Formula	Space group	Theory	Remark	Excess enthalpy over a mechanical mixture of P6222 SiO2 and P6222 GeO2 [meV/atom]
orthorhombic Si2GeO6	C222	DFT-PBE	doubtful: it includes the strain energy of another functional's geometry	4.679